{"compound": "reaction Mo((CH3)3CN)2(N(CH3)2)* → Mo((CH3)3CN)(N(CH3)2)* + (CH3)3CN* on Mo(110)", "method": "RPBE//rev-vdW-DF2", "remark": "the saddle has no imaginary mode on a rigid slab", "activation barrier from the adsorbed reactant [eV]": 0.39}
{"compound": "decomposition of *CH2C(C)CH to *CH2CC and *CH on CN-modified Ru(0001) (CN coverage 3.9 nm⁻²)", "system": "1.02 nm² cell", "method": "optB88-vdW//rev-vdW-DF2", "remark": "the same calculation in rev-vdW-DF2 missed its lab check on clean surfaces' barriers", "activation barrier from the adsorbed reactant [eV]": 0.71, "energy of the transition state less that on the clean surface, both relative to the gas [eV]": 0.40}